DFT results

Calculations on wurtzite-type AlN with magnesium substituted on 16.7% and hafnium on 16.7% of the cation sites ((0001) film at -1% biaxial strain, one quasi-random Al32Mg8Hf8N48 cell, uniform polarization reversal through the layered hexagonal structure) with DFT (LDA) (remark: the same calculation in r2SCAN+rVV10 missed its lab check; real films switch at far lower fields) yield an intrinsic coercive field from the path's steepest slope (forward) of 26.6 MV/cm and an intrinsic coercive field from the path's steepest slope (backward) of 26.0 MV/cm. With DFT (LDA), we obtain for polar orthorhombic (Pca21) ZrO2 with Nd on 6.25% of the cation sites and compensating vacancies on 1.56% of the O sites ((001) film at -2% biaxial strain, one quasi-random Zr30Nd2O63 cell, uniform polarization reversal with oxygen crossing the cation planes, through Pbcm) (remark: the same calculation in r2SCAN+rVV10 missed its lab check; real films switch at far lower fields) an intrinsic coercive field from the path's steepest slope (forward) of 16.5 MV/cm and an intrinsic coercive field from the path's steepest slope (backward) of 14.8 MV/cm.